According to PBEsol on HSE06 geometries, interstitial H in zinc-blende GaP (F-43m) (charge 0, spin 1/2, about C3v symmetry, nucleus: P with 4 Ga at 2.35 to 2.36 Å, 4.52 Å from the atom with the most spin, mean of 6 alike) (remark: this charge is never the stable one) has an atomic spin population (Voronoi partitioning) of 0.007 electrons.
At the PBEsol ΔSCF on r2SCAN+rVV10 geometries level, a surface Ga atom (bonded to 3 O, and to Cl of the adsorbate; 0.1 Å below the adsorbate-free surface's top heavy atom; one of 2 alike) beside the adsorbed product of the step HfCl4 → HfCl3* + Cl* on β-Ga2O3 (010) surface without adsorbates (coverage = 0.73/nm2) (remark: its lab check passed, but had no case like this; the surface is metastable, as it has a lower form; the product may have lower forms) shows a ΔEB(Ga 2p3/2) relative to the substrate line of 0.64 eV.
According to r2SCAN+rVV10, the ligand transfer F* + Al(CH3)3 → CH3* + AlF(CH3)2, which hands CH3 to a top Zn atom (originally bonded to 5 F) on (110) facet of ZnF2 (1.65 nm² slab cell) has a zero-point correction to the adsorption energy before reaction of 0.02 eV and a ΔE_ZPE for the reaction, from isolated reactants to isolated products of 0.00 eV.
According to transition-state theory on rev-vdW-DF2//r2SCAN+rVV10, MoO2Cl2 adsorbed on a full inhibitor layer of bis(dimethylamino)dimethylsilane (bound by SiMe2(NMe2)2 + H* → SiC4H12N* + C2H7N; 2.1 per nm²), less one molecule per cell, on OH-terminated amorphous SiO2 (4.1 OH nm⁻²) (in-plane cell area 1.45 nm²) (remark: not checked against measurements; a better pose may have been missed; one patch of a glass that a learned potential made; the reference layer relaxed to a lower form; the slab has a lower form; with estimated vibrations) has a lg(k_des/s⁻¹), molecular desorption, T = 250 °C of 12.5.